self-diffusion of Cu along the fcc Cu Σ5 (210)[001] symmetric tilt grain boundary
functional: RPBE
remark: the same calculation in r2SCAN missed its lab check
Q along [001] (formation + migration): 0.61 eV
Q along [1-20] (formation + migration): 0.64 eV
activation energy difference relative to bulk diffusion, along the easiest direction: -1.08 eV